DFT results

crystal; system; functional; remark; result
bare W(110) slab; "reaction HfCl4 → HfCl3* + Cl* at a full inhibitor layer of acetone (bound by acetone → C3H5O* + ½ H2; 4.7 per nm²), 1.48 nm² surface unit cell"; r2SCAN+rVV10; -; "reacting Hf–Cl bond distance at the saddle point 3.34 angstrom; reacting Cl–W bond distance at the saddle point 2.46 angstrom"
bare TaN(100) (cubic, distorted); "reaction HfCl4 → HfCl3* + Cl* at a full inhibitor layer of (dimethylamino)trimethylsilane (bound by SiMe3(NMe2) → SiC5H14N* + ½ H2; 1.9 per nm²), less one molecule per cell,, 1.54 nm² surface unit cell"; r2SCAN+rVV10; "its electronic state is in doubt; the ideal slab's distortion is peculiar to this cell"; "reacting Hf–Cl bond distance at the saddle point 3.33 angstrom; reacting Hf–N bond distance at the saddle point 1.94 angstrom; reacting Cl–Ta bond distance at the saddle point 3.01 angstrom"
bare CoSi2(111), ending in a Si-Co-Si trilayer; "reaction HfCl4 → HfCl3* + Cl* at a full inhibitor layer of butanethiol (bound by BuSH → C4H9S* + H*; 3.6 per nm²), less one molecule per cell,, 1.10 nm² cell"; r2SCAN+rVV10; -; "reacting Hf–Cl bond distance at the saddle point 3.21 angstrom; reacting Hf–Si bond distance at the saddle point 2.88 angstrom; reacting Cl–Si bond distance at the saddle point 2.16 angstrom"
bare Pt(111) slab; "reaction HfCl4 → HfCl3* + Cl* at a full inhibitor layer of pyridine (bound by pyridine → C5H4N* + ½ H2; 4.2 per nm²), 1.67 nm² surface unit cell"; r2SCAN+rVV10; the inhibitors move aside, over an unknown barrier; "reacting Hf–Cl bond distance at the saddle point 3.20 angstrom; reacting Cl–Pt bond distance at the saddle point 2.48 angstrom"
bare Cu(111) slab; "reaction HfCl4 → HfCl3* + Cl* at a full inhibitor layer of butanoic acid (bound by nPrCOOH → C4H7O2* + ½ H2; 6.1 per nm²), less one molecule per cell,, 1.48 nm² surface unit cell"; r2SCAN+rVV10; the inhibitors move aside, over an unknown barrier; "reacting Hf–Cl bond distance at the saddle point 3.08 angstrom; reacting Hf–Cu bond distance at the saddle point 2.99 angstrom; reacting Cl–Cu bond distance at the saddle point 2.31 angstrom"